First-principles data

Task: estimate the r2SCAN result for Li4AgCl5 (space group P2_1, #4).
Answer: ΔEf -1.78 eV/atom

Task: estimate the r²SCANh result for CaSiAs2 (space group I-42d, #122).
Answer: theoretical minimum direct band gap 2.24 eV, ρ 3.75 g/cm3 and energy above the convex hull of competing phases 72 meV/atom

Task: estimate the r²SCAN+rVV10 result for CsRb2Au3Bi2 (space group R-3m).
Answer: ρ 8.03 g/cm3, energy above the convex hull of competing phases -14 meV/atom and E_coh per atom 2.81 eV/atom

Q: What does PBE give for K2MgTe2 (space group Ibam, #72)?
A: The net spin moment is 0.00 μ_B/atom.

Q: What does r2SCAN give for cubic perovskite PbHfO3?
A: The net spin moment is 0.00 μ_B/atom.

Task: estimate the vdW-DF2 result for SiClF3 (space group P2_1, #4).
Answer: theoretical VBM–CBM gap 5.88 eV

Q: What does PBE give for NpOsPt (space group R3m)?
A: The ΔEf is -0.29 eV/atom.

Task: estimate the r2SCAN result for CsCo2O4 (space group I-4, #82).
Answer: ΔEf -1.29 eV/atom